Simulation summary

Calculations on BrHK$_2$S (P2$_1$/m, #11) with PBEsol+D3(BJ) yield an electron effective mass m* of 0.39 m₀. With DFT-PBEsol, we obtain for LiNaSe$_2$Zn (C2/m, #12) an electron effective mass m* of 0.18 m₀. With DFT-r2SCAN, we obtain for ordered Mg$_{0.25}$Hg$_{0.25}$Zn$_{0.125}$Cd$_{0.375}$S (Pm, #6) an electron effective mass m* of 0.16 m₀. Calculations on an atomically thin sheet of O$_4$Sn$_3$ (P2$_1$/c, #14) (thickness of 2 layers) with BEEF-vdW yield an electron effective mass m* of 0.49 m₀. With rev-vdW-DF2, we obtain for Al3Sc6In2GaN12 (P-1) an electron effective mass m* of 0.48 m₀. With r²SCAN+D4, we obtain for ordered In$_{0.5}$Ga$_{0.5}$S$_{0.5}$Se$_{0.5}$ (Cm, #8) an electron effective mass m* of 0.27 m₀. With DFT-PBEsol, we obtain for Cs2Bi2O5 (P1) an electron effective mass m* of 1.53 m₀. Calculations on LuLi2KSb2 (P-3m1, trigonal) with DFT (LDA) yield an electron effective mass m* of 0.51 m₀. Calculations on BaBi$_2$O$_6$ (P$\bar{3}$1m, #162) with r²SCAN+D4 yield an electron effective mass m* of 0.46 m₀. With r²SCAN+D3(BJ), we obtain for P$_3$S$_6$Sb (Pmc2$_1$, #26) an electron effective mass m* of 0.44 m₀. With DFT-HSE06, we obtain for ordered LiSr$_{0.5}$Ca$_{0.5}$MgSiN$_3$ (C2, #5) an electron effective mass m* of 0.39 m₀. With HLE16, we obtain for Ga$_6$S$_2$SeTe$_3$ (Cm, #8) an electron effective mass m* of 0.56 m₀. With rev-vdW-DF2, we obtain for CdAt2 (P-3m1) an electron effective mass m* of 0.11 m₀. Calculations on Mg$_2$Pb$_3$S$_4$Se (R$\bar{3}$m, #166) with DFT-r2SCAN yield an electron effective mass m* of 0.34 m₀. With mBJ, we obtain for Zn3Cd5SeTe7 (Pmm2) an electron effective mass m* of 0.15 m₀. With r²SCAN+D3(BJ), we obtain for S$_3$Ti (Cmcm, #63) an electron effective mass m* of 0.84 m₀.